| crystal | case | functional | remark | surface stress σs parallel to the 5.22 Å side of the cell (+ tensile, − compressive) [N/m] | surface stress in the in-plane direction orthogonal to the 5.22 Å edge of the surface cell (positive values tensile) [N/m] | magnitude of the surface shear stress along the 5.22 Å cell edge [N/m] |
|---|---|---|---|---|---|---|
| substrate-free HfO2 film with a thickness of 8 cation layers, cut parallel to the (011) plane of the polar Pca21 crystal | polar direction [001], N substituting for lattice O (positive face) and adsorbed H⁺ (negative face), each at 1 per 37 Å² cell | r2SCAN+rVV10 | not checked against measurements | -0.37 | 4.52 | 0.13 |